HSE06 predicts that W on Ti's site in rutile TiO2 (space group P42/mnm) (charge +1, spin 1/2, about D2h symmetry, nucleus: O with 1 W at 1.92 Å and 2 Ti at 2.05 Å, 1.92 Å from the atom with the most spin, mean of 2 alike) has a principal component of A(¹⁷O) with the smallest absolute value of -0.19 MHz, an oxygen-17 hyperfine interaction tensor eigenvalue with the middle absolute value of 2.33 MHz, a ¹⁷O principal hyperfine coupling constant (largest in magnitude) of 4.91 MHz and a core-polarization contribution to the ¹⁷O isotropic hyperfine coupling constant of -2.15 MHz.

HSE06 gives the V_O defect in monoclinic gallium sesquioxide (charge +1, spin 1/2, on the O site with 3 Ga at a mean 1.91 Å, about Cs symmetry, nucleus: O with 4 Ga at 1.87 to 2.07 Å, 1.87 Å from the atom with the most spin) (remark: this charge is never the stable one) a principal component of A(¹⁷O) with the smallest absolute value of -25.0 MHz, an oxygen-17 hyperfine interaction tensor eigenvalue with the middle absolute value of -25.3 MHz, a ¹⁷O principal hyperfine coupling constant (largest in magnitude) of -43.3 MHz and a core-polarization contribution to the ¹⁷O isotropic hyperfine coupling constant of 4.39 MHz.

HSE06 predicts that the (V_Zn + W_In) complex in indium gallium zinc oxide (space group P2/m, no. 10) (Ga and Zn ordered in rows, charge +2, spin 1/2, on the In site with 6 O at a mean 2.19 Å, about C1 symmetry, nucleus: O with 2 Ga at 1.86 to 2.18 Å and 2 Zn at 2.01 to 2.02 Å, 2.55 Å from the atom with the most spin) (remark: not fully relaxed) has a principal component of A(¹⁷O) with the smallest absolute value of -0.29 MHz, an oxygen-17 hyperfine interaction tensor eigenvalue with the middle absolute value of -0.49 MHz, a ¹⁷O principal hyperfine coupling constant (largest in magnitude) of -44.5 MHz and a core-polarization contribution to the ¹⁷O isotropic hyperfine coupling constant of 12.3 MHz.

HSE06 predicts that interstitial Si in alpha-quartz SiO2 (space group P3221) (charge +1, spin 1/2, about C1 symmetry, nucleus: O with 2 Si at 1.59 to 1.60 Å, 3.29 Å from the atom with the most spin) (remark: the state is in doubt) has a principal component of A(¹⁷O) with the smallest absolute value of -16.8 MHz, an oxygen-17 hyperfine interaction tensor eigenvalue with the middle absolute value of -17.2 MHz, a ¹⁷O principal hyperfine coupling constant (largest in magnitude) of -30.3 MHz and a core-polarization contribution to the ¹⁷O isotropic hyperfine coupling constant of 3.06 MHz.